According to r²SCAN, wolframite-type MgWO4 in P2/c has an e⁻ polaron eff. mass of 7.5 m₀.

According to r2SCAN with spin–orbit coupling, Hf3Mn2Rh in P4/mmm has a magnetic anisotropy energy density of -0.50 MJ/m³ and an E_MAE of -0.15 meV per magnetic atom.